* c-boron nitride, vacancy–oxygen complex (V_N–O_N), charge +1, spin 1/2, about Cs symmetry, nucleus: B with 4 N at 1.54 to 1.57 Å, 3.92 Å from the atom with the most spin, mean of 2 alike: PBEsol on HSE06 geometries (remark: this charge is never the stable one) a_iso(¹¹B) 6.47 MHz, dipolar hyperfine coupling T of ¹¹B (A∥ = a_iso + 2T) 1.37 MHz, ¹¹B quadrupolar coupling constant CQ -0.06 MHz, spin-up minus spin-down electron count in the atom's Voronoi cell 0.010 electrons